Computed values

[transition-state theory on HSE06-D3(BJ)//r2SCAN+rVV10] non-crystalline HfO2 with 6.7 surface OH groups per square nanometer, HfCl4 adsorbed on a full inhibitor layer of 1,3-dimethylimidazol-2-ylidene (bound by IMe + H* → C5H9N2*; 0.8 per nm²), supercell area of 1.19 nm² (remark: not checked against measurements; one patch of a glass that a learned potential made; with estimated vibrations): Arrhenius activation energy of molecular desorption at 250 °C = 3.46 eV, decadic logarithm of the molecular desorption rate constant in s⁻¹ at 150 °C = -23.1, decadic logarithm of the molecular desorption rate constant in s⁻¹ at 250 °C = -15.2, decadic logarithm of the molecular desorption rate constant in s⁻¹ at 350 °C = -9.8
[rev-vdW-DF2//r2SCAN+rVV10] bare TiN(100), reaction C3H7O* + H2 → iPrOH + H* at a full inhibitor layer of isopropanol (bound by iPrOH → C3H7O* + ½ H2; 5.0 per nm²), 1.78 nm² cell (remark: r2SCAN+rVV10 missed its lab check on layers' densities and losses; the reference surface relaxed to a lower form): ETS relative to the separated reactants = 0.66 eV, highest barrier measured from an on-path minimum = 0.54 eV, reaction energy with the products still adsorbed, referenced to the separated reactants = 0.63 eV, overall reaction energy, separated reactants to separated products = 1.49 eV, desorption energy E_des of the gas-phase product = 0.86 eV
[r2SCAN+rVV10] non-crystalline SiO2 with 4.1 surface OH groups per square nanometer, MoO2Cl2 adsorbed on a full inhibitor layer of benzoic acid (bound by PhCOOH + OH* → C7H5O2* + H2O; 3.4 per nm²), supercell area of 1.45 nm² (remark: one patch of a glass that a learned potential made; the slab has a lower form): minimum interatomic distance between Mo of the adsorbed molecule and H of the inhibitor layer = 3.02 Å, adsorbate net charge from Bader analysis = -0.03 e
[r2SCAN+rVV10] bare Ru(0001), reaction RuO4 → RuO3* + O* at a full inhibitor layer of (dimethylamino)dimethyl(octyl)silane (bound by SiMe2(nOct)(NMe2) → SiC12H28N* + ½ H2; 1.9 per nm²), 1.57 nm² cell (remark: not checked against measurements; an unconfirmed saddle): ETS relative to the separated reactants = -5.38 eV, transition-state destabilization by the inhibitor (positive if raised), inhibited minus uninhibited surface at their respective best sites = -0.11 eV
[transition-state theory on optB88-vdW//r2SCAN+rVV10] bare W(110) surface, reaction [C3H2N2]H* + HfCl4 → [C3H2N2]HfCl3* + HCl at a full inhibitor layer of imidazole (bound by imidazole → C3H3N2* + ½ H2; 6.1 per nm²), at a gas pressure of 10 Pa, in a 1.48 nm² simulation cell (remark: not checked against measurements; with estimated vibrations): Arrhenius activation energy of the reaction from the adsorbed state at 250 °C = 2.29 eV, log10 of the first-order rate constant for reaction of the adsorbed species, in s⁻¹, at 250 °C = -9.0, log10 kr (reverse reaction, kr in s⁻¹) at 250 °C = 10.6, log10 γ (γ = reaction probability per collision) at 250 °C = -17.0
[transition-state theory on rev-vdW-DF2//r2SCAN+rVV10] bare Cu(111) surface, reaction [C6H5N]H* + Cu(hfac)2 → [C6H5N]Cu(hfac)* + Hhfac (Cu(hfac)2 = bis(hexafluoroacetylacetonato)copper) at a full inhibitor layer of aniline (bound by aniline → C6H6N* + ½ H2; 5.4 per nm²), at a gas pressure of 10 Pa, in a 1.48 nm² simulation cell (remark: not checked against measurements; a lower path may exist; crowded by its periodic images; from a constrained structure, not a true saddle; with estimated vibrations): Arrhenius activation energy of the reaction from the adsorbed state at 250 °C = 6.09 eV, log10 of the first-order rate constant for reaction of the adsorbed species, in s⁻¹, at 250 °C = -44.6